DFT results

Formula, Case, Functional, Remark, ε(+4/+2) − E_VBM of bixbyite In2O3 [eV]
N_O near the a-Al2O3/bixbyite In2O3(001) interface, 7.2 Å past interface 1 into the bixbyite In2O3, TASK, one site in one model; the defect moves or rebonds away from this site; an unsure charge correction; the same calculation in HSE06 missed its lab check, 0.44